Simulation summary

At the r2SCAN+rVV10 level, the reaction C2H5O* → C2H4 + O* + H* at a full inhibitor layer of ethanol (bound by EtOH + OH* → C2H5O* + H2O; 4.7 per nm²) on amorphous Ta2O5 surface bearing 4.7 OH groups per nm² (1.27 nm² of surface per supercell) (remark: this method missed its lab check on layers' densities and losses; one patch of a glass that a learned potential made; the slab has a lower form) shows an activation barrier of 2.05 eV, a reaction energy (to the adsorbed products) of 1.43 eV, a reaction energy (to the separated products) of 1.80 eV and a desorption energy of the gaseous product of 0.37 eV. At the DFT-PBEsol level, the ledge along [001] on the (110)-oriented surface of ruthenium aluminide (RuAl) in Pm-3m (stepped (430) surface, 14.7 Å terraces separated by unreconstructed monolayer-high steps, edge termination favored by PBEsol at the middle of the chemical potential range, least coordinated site Al with 8 neighbors, 0.5 Al atoms per period above the bulk-plus-terrace count, evaluated for the Al atom having 11 neighbors in a 3.09 Å radius) shows an outward displacement from the bulk site (normal to the vicinal surface) of 0.02 Å and a mean change in its bond lengths from the bulk of 0.3 %. At the ωB97M-V/C-PCM//B3LYP-D4 with no outer waters level, the formation of the neutral complex [Cu(S2O3)(H2O)3] from [Cu(H2O)6]²⁺ and S2O3²⁻ with release of 3 H2O in aqueous solution (ligand, in any protonation state: thiosulfate) (remark: the same calculation in ωB97M-V/SMD missed its lab check) shows a log10 of the binding constant at 25 °C of 19.6. According to harmonic transition-state theory on optB88-vdW//rev-vdW-DF2, PF* → F* + P* on Al/Co-terminated CoAl(110) (remark: the same calculation in rev-vdW-DF2 missed its lab check on barriers; the saddle is mainly another motion than the bond's breaking) has a log10 of the forward rate constant in s⁻¹ (200 °C) of 11.2, a log10 of the forward rate constant in s⁻¹ (300 °C) of 11.4, a log10 of the forward rate constant in s⁻¹ (400 °C) of 11.6 and a log10 of the backward rate constant in s⁻¹ (300 °C, per site at unit coverages) of 6.6.